Simulation summary

## inverse weberite ZnFeF5·2H2O
r2SCAN+U shifted to the HSE06 gap results
refractive index at 589 nm (along a): 1.53
refractive index at 589 nm (along b): 1.50
refractive index at 589 nm (along c): 1.51

## ScRuAs (Ima2)
r²SCAN results
electrons per atom (filled shells, As 4p): 3.7
band centre from the Fermi level (filled shells, As 4p): -4.50 eV

## C18H14ClNO4 (P-1)
r2SCAN + SOC results
valence spin splitting: 0.00 meV
valence spin splitting coefficient α: 0.00 eV Å
conduction spin splitting: 0.00 meV
conduction spin splitting coefficient α: 0.00 eV Å

## 2H-LiTaS2
r2SCAN + SOC results
valence spin splitting: 0.00 meV
valence spin splitting coefficient α: 0.00 eV Å
conduction spin splitting: 0.00 meV
conduction spin splitting coefficient α: 0.00 eV Å

## Ba3AlO4 (Pnma, No. 62)
r²SCAN results
mean Bader charge (Ba): 1.39 e
mean Bader charge (Al): 2.52 e
mean Bader charge (O): -1.60 e

## AgIn3As2S2 (P-4m2)
r2SCAN+rVV10 results
distance to the next valence band: 0.00 eV

## Mg6Co2In (Immm, No. 71)
r²SCAN results
states at the Fermi level: 0.39 per eV per atom

## C13H9CuN3O3S2 (P-1)
r2SCAN+rVV10 shifted to the HSE06 gap results
calculated onset above band gap: 0.09 eV
onset of direct absorption at 10 per μm: 2.69 eV
direct absorption at 589 nm: 0.00 per μm
efficiency of an ideal solar cell 0.5 μm thick by direct absorption: 6.0 %